Simulation summary

| formula | symmetry | case | method | remark | result |
|---|---|---|---|---|---|
| gaseous SiF3N(CH3)2 | - | 10 Pa partial pressure, N2 buffer gas at 100 Pa | unimolecular rate theory on PBE0-D3(BJ) | the same calculation in ωB97M-V missed its lab check on main-group rates | log10 of an upper bound on the total one-step unimolecular decomposition rate in s⁻¹ (100 °C) -31.1; log10 of an upper bound on the total one-step unimolecular decomposition rate in s⁻¹ (200 °C) -20.5; log10 of an upper bound on the total one-step unimolecular decomposition rate in s⁻¹ (300 °C) -13.5; log10 of an upper bound on the total one-step unimolecular decomposition rate in s⁻¹ (400 °C) -8.6; temperature at which an upper bound on the total one-step unimolecular decomposition rate reaches 0.01 s⁻¹ 610 °C |
| V2IrB2 | Pnnm | r2SCAN structure, axes c < a < b | r²SCAN + spin-orbit coupling | - | ballistic conductance per area (across the (111) plane) 0.592 ×10¹⁵ S/m² |
| adsorbate-free Rh(111) | - | Cl atom (bonded to Si, and to Rh of the surface) of intact adsorbed SiMe3Cl, surface coverage 1.01 nm⁻² | r²SCAN ΔSCF on r²SCAN+rVV10 geometries | not checked against measurements; at best metastable, as a reacted form is lower | core-level Cl 2p3/2 binding-energy shift (relative to Cl bonded to Si in gaseous SiMe3Cl, after adding the adsorbate-free surface's work function) -0.56 eV; initial-state part of the Cl 2p3/2 shift (relative to Cl bonded to Si in gaseous SiMe3Cl, after adding the adsorbate-free surface's work function) 2.00 eV; final-state (screening) part of the Cl 2p3/2 shift (relative to Cl bonded to Si in gaseous SiMe3Cl, after adding the adsorbate-free surface's work function) -2.56 eV |
| HCHO/RuAl(100) (Al-terminated) | - | - | r²SCAN+rVV10//rev-vdW-DF2 | the same calculation in rev-vdW-DF2 missed its lab check on binding energies | harmonic free energy of adsorption at 10 Pa (200 °C) -0.58 eV; harmonic free energy of adsorption at 10 Pa (300 °C) -0.33 eV; harmonic free energy of adsorption at 10 Pa (400 °C) -0.08 eV |
| amorphous In2O3 | - | O atom (bonded to 4 In at 2.15 to 2.38 Å), pristine, quenched model 4 | HSE06 on r²SCAN geometries | such values missed their lab check; a learned potential made the glass | quadrupole coupling C_Q of ¹⁷O -2.78 MHz |
| β-gallium(III) oxide | No. 12 | C–C complex (C(O)–C(O)), energetically preferred configuration in each charge state | r2SCAN | not checked against measurements | transition level above valence band (+2/+1) 1.93 eV; pressure coefficient of the transition level's height above the valence band (+2/+1) -10 meV/GPa; pressure coefficient of the transition level's depth below the conduction band (+2/+1) 55 meV/GPa |
| adlayer of SiF on the Si termination of C54-structured TiSi2(111) | - | slab area 1.36 × 10⁻¹⁴ cm² per cell | r²SCAN+rVV10//rev-vdW-DF2 | not checked against measurements | mean formation energy per adsorbate (0.7 per nm², against HF(g), SiH4(g) and H2(g)) -1.14 eV; mean formation energy per adsorbate (8.8 per nm², against HF(g), SiH4(g) and H2(g)) -1.54 eV |
| gas-phase reaction SnCl3(NMe2) → SnHCl3 + MeN=CH2 | - | - | ωB97M-V//PBE0-D3(BJ) | not checked against measurements | reaction enthalpy at 298 K 96.8 kJ/mol; Gibbs energy of reaction at 298 K and 1 bar 49 kJ/mol; Gibbs energy of reaction at 500 K and 1 bar 14 kJ/mol; Gibbs energy of reaction at 700 K and 1 bar -21 kJ/mol |
| amorphous Si2N2O functionalized with NH2 at 1.7/nm², OH at 3.4/nm² and NH at 3.4/nm² | - | reaction O-H* + Ge2H6 → O-GeH2(GeH3)* + H2, 1.18 nm² of surface per supercell | r²SCAN+rVV10 | not checked against measurements; its edge-sharing tetrahedra may be unusually reactive; one patch of a glass that a learned potential made; the slab has a lower form | reaction energy (from the separated reactants to the adsorbed products) -0.30 eV; reaction energy (from the separated reactants to the separated products) -0.25 eV; reaction energy (from the separated reactants to the separated products, with the surface annealed) -0.36 eV; desorption energy of the gaseous product 0.05 eV |
| Al at the coincidence interface of Ru(0001) with Al-terminated α-Al2O3(0001) | - | one solute per 0.76 nm² of interface, lattice-matched at 3:1 surface cells with a 30° twist, mismatch strain of -1.6% and -1.6% taken up by Al2O3 | RPBE | not checked against measurements; an idealized interface, with no sites tried inside the Al2O3; the cell's two interfaces act on each other across the thin layer | segregation energy from a substitutional site in bulk Ru (negative if bound) (most stable site) -0.66 eV |
| vanadium–niobium neutral-atom pair in isolation | - | lowest-lying state found, measured from the free-atom dissociation limit | scalar-relativistic LDA | not checked against measurements | interaction energy (0.25 Å apart) 9733.7 eV; interaction energy (0.3 Å apart) 6471.1 eV; interaction energy (0.35 Å apart) 4333.7 eV; interaction energy (0.4 Å apart) 2996.8 eV; interaction energy (0.45 Å apart) 2149.2 eV; interaction energy (0.5 Å apart) 1576.3 eV |
| 3C-gallium phosphide | - | W at the Ga position (W(Ga)), defect charge -1, concentration 1e20 cm⁻³, carrier-phonon scattering not included | HSE06 (partly with r²SCAN force constants) + T-matrix and Boltzmann transport | the same calculation in r2SCAN missed its lab check on dopants that give free carriers; from a small supercell, whose images affect the defect strongly | mean phonon-defect scattering rate from the mass change alone (0.5 THz) 0.025 ns⁻¹; mean phonon-defect scattering rate from the mass change alone (1 THz) 0.57 ns⁻¹; mean phonon-defect scattering rate from the mass change alone (1.5 THz) 6.1 ns⁻¹; mean phonon-defect scattering rate from the mass change alone (2 THz) 87 ns⁻¹; mean phonon-defect scattering rate from the mass change alone (3 THz) 42 ns⁻¹ |
| excess Cu atom in non-crystalline MgSiO3 | - | q = +1, mean over supercells | RPA on r²SCAN's orbitals | not checked against measurements; a learned potential made the glass; from 1 of 2 cells | change from r2SCAN in the barrier to migrate 10 Å from its lowest site 0.07 eV |
| gaseous WBr | - | name: tungsten monobromide | binary-encounter-Bethe (BEB) theory on Hartree-Fock orbitals with an ωB97M-V threshold | not checked against measurements; its ionization threshold is unsure; Hartree-Fock's electronic state may differ from DFT's | total electron-impact ionization cross section at 8 eV 0.00541 Å²; total electron-impact ionization cross section at 10 eV 0.444 Å²; total electron-impact ionization cross section at 12 eV 1.41 Å²; total electron-impact ionization cross section at 15 eV 3.46 Å²; total electron-impact ionization cross section at 20 eV 6.04 Å²; total electron-impact ionization cross section at 30 eV 8.75 Å² |
| an O vacancy in amorphous In-Ga-Zn oxide (In:Ga:Zn = 2:1:3) | - | 162-atom sample no. 1 | HSE06 (relaxed in HSE06) + transition-state theory with r²SCAN prefactors | a learned potential made the glass; not checked against measurements; corrected for the glass's own relaxation | activation energy of the defect's diffusivity (charge +2, 100 to 400 °C) 1.77 eV; log10 of the diffusivity's Arrhenius prefactor in cm²/s (charge +2, 100 to 400 °C) -1.8 |
| monoclinic HfO2 | P21/c | interstitial O, charge -2, atom: O with 3 Hf at 2.07 to 2.17 Å and 5 O at 2.34 to 2.60 Å, part of the defect | HSE06 ΔSCF on r²SCAN geometries | such values missed their lab check | core-level O 1s binding-energy shift (relative to the mean over O's sites in the perfect crystal) -1.56 eV |
| an isolated pair of neutral Ti and Cd atoms | - | lowest electronic state found, head-on collision, by centre-of-mass energy | scalar-relativistic ωB97M-V | not checked against measurements | distance of closest approach (at 1 eV) 2.343 Å; distance of closest approach (at 3 eV) 2.041 Å; distance of closest approach (at 10 eV) 1.701 Å; distance of closest approach (at 30 eV) 1.393 Å; distance of closest approach (at 100 eV) 1.080 Å; distance of closest approach (at 300 eV) 0.827 Å |
| a-InGaZnO4 model prepared by cooling at 3 K/ps | - | H atom (of a hydroxyl; nearest O at 0.968 and 2.64 Å; its O has Ga at 2.03 Å (which has 5 O), In at 2.26 Å (6 O), Zn at 2.38 Å (5 O)) at interstitial H (charge +1; as a hydroxyl; nearest metals Ga at 2.5 Å, Zn at 2.7 Å, Zn at 2.7 Å, In at 2.8 Å and Zn at 2.8 Å) | LAK on r²SCAN geometries | such values missed their lab check, which had only other elements; a learned potential made the glass | quadrupole coupling C_Q of ²H 0.300 MHz; field-gradient asymmetry η 0.03 |
| Zn0.67Mg0.33O (wurtzite), Sr content 8.33% of cation sites | - | 0 GPa, Zn28Mg16Sr4O48 quasirandom supercell, single configuration | r²SCAN+rVV10 | not checked against measurements | static permittivity perpendicular to c (at fixed strain) 7.60; static permittivity along c (at fixed strain) 8.82 |
| aluminum nitride | No. 186 | ordered alloy formed by replacing 1 out of every 8 Al atoms with Mg, hexagonal wurtzite, P3m1-symmetric Al7MgN8 simulation cell with no net charge | PBEsol | - | mean lattice constant a (of the host's cell) 3.144 Å; mean lattice constant c (of the host's cell) 5.037 Å |
| an isolated pair of neutral H and Hf atoms | - | lowest electronic state found, classical scattering by the repulsive part of the potential, by centre-of-mass energy | scalar-relativistic Hartree-Fock | not checked against measurements | momentum-transfer cross section (at 100 eV) 1.19 Å²; momentum-transfer cross section (at 300 eV) 0.570 Å²; momentum-transfer cross section (at 1000 eV) 0.221 Å²; momentum-transfer cross section (at 3000 eV) 0.0820 Å² |
| bcc-Mo Σ17(530)[001] STGB (solute: C) | - | interstitial solute, N/A = 3.46 nm⁻² | LAK + Landauer transport | the same calculation in r2SCAN missed its lab check on pure metals' clean boundaries; the solute changed the boundary's structure; may not be converged | specific resistance added to the clean boundary's -0.063 fΩ m²; specific resistance 0.874 fΩ m²; mean electron reflection probability 50.3 %; Landauer conductance per area 0.5752 ×10¹⁵ S/m² |
| the gas-phase dissociative ionization e⁻ + SiH2BrI → SiH2I + Br⁺ + 2 e⁻ | - | - | B2GP-PLYP-D3(BJ)//ωB97X-D3(BJ) | not checked against measurements | thermochemical threshold energy at 0 K 15.48 eV |
| TiO2 (rutile) | - | (110) film at +0.5% biaxial strain, space group Imma, the ideal rutile cell's axes a ≤ b | PBEsol on r²SCAN+rVV10 geometries | not checked against measurements; its symmetry isn't settled | mean Born effective charge of Ti along a 6.22 e; mean Born effective charge of Ti along b 6.22 e; mean Born effective charge of Ti along c 7.61 e; mean Born effective charge of O along a -3.11 e; mean Born effective charge of O along b -3.11 e; mean Born effective charge of O along c -3.81 e |